Computed values

- rhombohedral InSbTe₃ (R3m, #160), 2D form, 1 ML: PBE+D3(BJ) (remark: doubtful) IP 4.78 eV